According to r²SCAN+rVV10, BaGa (space group R-3m) has a magnetic moment of 0.0 μB/atom.
According to r2SCAN meta-GGA, AgAuO2 (space group C2/m) has a calculated band gap of 0.3 eV.
At the r2SCAN meta-GGA level, ThSe (space group P4/nmm) shows a magnetic moment of 0.0 μB/atom.
According to r2SCAN meta-GGA, ScSn3 (space group Pm-3m) has a magnetic moment of 0.0 μB/atom.